[ωB97M-V//r²SCAN+rVV10] Cl-covered Si(001)-2×1, reaction GeH4(g) + Cl* → GeH3* + HCl(g) (exchange with a surface group; the two bonds swap partners) at a surface Ge atom next to Ge, 2.36 nm² cell (remark: not checked against measurements): activation barrier (from the adsorbed state) = 1.59 eV, transition-state energy (relative to the separated reactants) = 1.42 eV, reverse barrier (from the adsorbed products) = 1.33 eV
[PBE0-D3(BJ)//ωB97X-D3(BJ)] gas-phase dissociative electron attachment e⁻ + PH2(NHtBu) → PH2⁻ + NHtBu (remark: not checked against measurements): thermochemical threshold energy at 0 K = 1.81 eV
[r²SCAN+rVV10//rev-vdW-DF2] dissociation of adsorbed C₂H₅ into adsorbed C₂H₄ and H on Ir(111) (remark: not checked against measurements): reaction energy (each species adsorbed separately) = -0.38 eV
[r²SCAN + a Boltzmann size-effect model] tetragonal CaCu₂Si₂ (space group I4/mmm), (001) single crystal, in-plane transport perpendicular to [100], fully diffuse surface scattering (p = 0) (remark: not checked against measurements; its bulk resistivity comes from a calculation that missed its lab check): thin-film resistivity at 295 K (5 nm thick) = 19.4 μΩ cm, thin-film resistivity at 295 K (10 nm thick) = 15.1 μΩ cm, thin-film resistivity at 295 K (20 nm thick) = 12.4 μΩ cm
[HSE06 on r²SCAN geometries] a-In–Ga–Zn–O with cation ratio In:Ga:Zn = 1:1:2, H atom (of a hydroxyl; nearest O at 0.966 and 2.76 Å; its O has Ga at 1.89 Å (which has 4 O), Zn at 2.16 Å (3 O), In at 2.50 Å (6 O)) at interstitial H (charge -1; as a hydroxyl; nearest metals Ga at 2.5 Å, Zn at 2.8 Å, In at 2.9 Å, Ga at 3.0 Å and Zn at 3.3 Å) (remark: such values missed their lab check, which had only other elements; a learned potential made the glass; metals trap two of the electrons, and in HSE06 such forms are almost never as stable as charge +1; includes a lasting rearrangement of the glass): quadrupole coupling C_Q of ²H = 0.301 MHz, field-gradient asymmetry η = 0.05
[ωB97M-V//ωB97X-D3(BJ)] bond cleavage in isolated FeCl₂(CO)₄⁻ giving FeCl₂(CO)₃⁻ + CO (remark: not checked against measurements; far from the other functionals): dissociation energy at 0 K = 0.10 eV
[scalar-relativistic MP2] an isolated pair of neutral Be and Te atoms, lowest electronic state found, relative to the separate atoms (remark: not checked against measurements): interaction energy (1.5 Å apart) = 3.544 eV, interaction energy (1.6 Å apart) = 1.039 eV, interaction energy (1.8 Å apart) = -1.620 eV, interaction energy (2 Å apart) = -2.421 eV
[harmonic transition-state theory on r²SCAN+rVV10//rev-vdW-DF2] dissociation of adsorbed cyclo[C(CH₂CH₃)(SiH₃)CHCHCHCH] into adsorbed EtCp and SiH₃ on the Si-terminated IrSi(011) surface (lattice parameters b < a < c) (remark: the same calculation in rev-vdW-DF2 missed its lab check on barriers; a much lower path may exist; it probably has a faster way to split; further bonds break past the saddle): log10 of the forward rate constant in s⁻¹ (200 °C) = -2.3, log10 of the forward rate constant in s⁻¹ (300 °C) = 0.7, log10 of the forward rate constant in s⁻¹ (400 °C) = 2.8, log10 of the backward rate constant in s⁻¹ (300 °C, per site at unit coverages) = -11.4, log10 of the reaction probability per collision from the gas (300 °C) = -0.5
[DFT-PBEsol] cubic Ta (elemental tantalum) (space group Im3̄m), boron interstitial migration, path: the lowest for long-range travel (remark: this method missed its lab check): lowest principal value of the saddle's elastic dipole less the ground state's orientation average (positive if it expands the crystal) = -8.0 eV, middle principal value of the saddle's elastic dipole less the ground state's orientation average (positive if it expands the crystal) = 4.2 eV, highest principal value of the saddle's elastic dipole less the ground state's orientation average (positive if it expands the crystal) = 4.2 eV
[rev-vdW-DF2] dissociation of adsorbed CHCH₂CHC into adsorbed CCH₂CHC and H on Ru(0001): C-H distance in the transition state (breaking bond) = 1.59 Å, magnitude of the transition state's imaginary frequency (rigid slab) = 758 cm-1, net Bader charge on the adsorbate in the transition state = -0.90 e, zero-point correction to the forward barrier = -0.11 eV
[ωB97M-V//ωB97X-D3(BJ)] gaseous AlCl2(OEt), name: dichloro(ethoxo)aluminium: change in the cation's energy on relaxing from the neutral's geometry = -0.74 eV
[ωB97M-V without VV10//ωB97X-D3(BJ)] gaseous SiO2, name: silicon dioxide (remark: not checked against measurements): mean static electronic polarizability = 4.33 Å³